First-principles data

r²SCAN+rVV10 gives Nd2SiS (I41/amd) a formation energy of -1.6 eV per atom.